Computed values

When Ti2MnRh2CoAl2 in P-4m2, #115 is calculated with HISS (remark: doubtful: the average over energy may be far from the value at the Fermi level itself, and can even change the other way), the D(E) averaged from about 0.4 eV below to about 0.4 eV above EF is 0.036 states/eV per atom.
We ran SOGGA on a neutral Mg-on-Cu antisite (MgCu) in Mg3RhCu2 in P-3m1, #164 (36-atom cell) and found that its D(E) averaged from about 0.4 eV below to about 0.4 eV above EF is 0.411 states/eV per atom.
We ran DFT (PBEsol) on a substitutional Ni impurity at the W site (NiW) (6-fold site) in W2As3 in C2/m, #12 (1 in 12) and found that its D(E) averaged from about 0.4 eV below to about 0.4 eV above EF is 0.413 states/eV per atom.
When a substitutional In impurity at the Au site (InAu) in Ni2AuSe3 in P-3m1, #164 (1 in 6) is calculated with DFT (LDA), the D(E) averaged from about 0.4 eV below to about 0.4 eV above EF is 0.340 states/eV per atom.
When a neutral Al vacancy (site 1 of 6) in Ta2NbNi3Al6 in Cm (36-atom cell) is calculated with HISS, the D(E) averaged from about 0.4 eV below to about 0.4 eV above EF is 0.439 states/eV per atom.
When a substitutional Co impurity at the Al site (CoAl) in G-phase MnAl12 (4.17% Co) is calculated with DFT (PBEsol), the D(E) averaged from about 0.4 eV below to about 0.4 eV above EF is 0.462 states/eV per atom.
When a neutral Ti-on-Ru antisite in Ti6RuCu5 in P4mm (48-atom cell) is calculated with vdW-DF2, the D(E) averaged from about 0.4 eV below to about 0.4 eV above EF is 0.775 states/eV per atom.
When a neutral vacant Sc site (VSc) in ScFe4Si2 in P4_2/mnm, #136 (28-atom cell) is calculated with DFT (PBEsol), the D(E) averaged from about 0.4 eV below to about 0.4 eV above EF is 0.874 states/eV per atom, the degree of spin polarisation around EF is -4.85 %, the net magnetic moment of the simulation cell (spin only) is 15.38 μB and the largest local spin magnetic moment μ_spin is 1.091 μB.
We ran r²SCAN+SOC on Ti3AlC2 in P63/mmc and found that its D(E) averaged from about 0.4 eV below to about 0.4 eV above EF is 0.297 states/eV per atom.
When A15 Mo3Sn is calculated with DFT (LDA), the D(E) averaged from about 0.4 eV below to about 0.4 eV above EF is 0.567 states/eV per atom.
When a neutral Ti-on-Hf antisite (TiHf) (site 3 of 5) in ordered Hf0.625Ti0.375C in P1, #1 (48-atom cell) is calculated with OFR2, the D(E) averaged from about 0.4 eV below to about 0.4 eV above EF is 0.154 states/eV per atom.
When a substitutional Ga impurity at the Au site (GaAu) (next to 2 Au and 10 Cu) in Au3Cu13 in Amm2, #38 (1 in 6) is calculated with hybrid DFT (HSE06), the D(E) averaged from about 0.4 eV below to about 0.4 eV above EF is 0.219 states/eV per atom.
When a substitutional Mn impurity at the Hf site (MnHf) in HfPt3Pd4 in C2/m, #12 (1 in 4) is calculated with r²SCAN+rVV10, the D(E) averaged from about 0.4 eV below to about 0.4 eV above EF is 0.858 states/eV per atom, the degree of spin polarisation around EF is -0.73 %, the net magnetic moment of the simulation cell (spin only) is 5.569 μB and the largest local spin magnetic moment μ_spin is 4.267 μB.
We ran hybrid DFT (HSE06) on a neutral Sc vacancy (12-fold site) in Sc4PtIn3 in P4/mmm (32-atom cell) and found that its D(E) averaged from about 0.4 eV below to about 0.4 eV above EF is 0.520 states/eV per atom.
When F substituting for C (site 3 of 3) in Ta4Cr3C7 in R3 (14.3% F) is calculated with r²SCAN+rVV10, the D(E) averaged from about 0.4 eV below to about 0.4 eV above EF is 0.314 states/eV per atom, the degree of spin polarisation around EF is 5.97 %, the net magnetic moment of the simulation cell (spin only) is 6.222 μB and the largest local spin magnetic moment μ_spin is 2.083 μB.
We ran vdW-DF2 on a substitutional Ga impurity at the Zn site (GaZn) in CoPtZn2 in Fm-3m, #225 (1 in 16) (remark: doubtful) and found that its D(E) averaged from about 0.4 eV below to about 0.4 eV above EF is 0.530 states/eV per atom.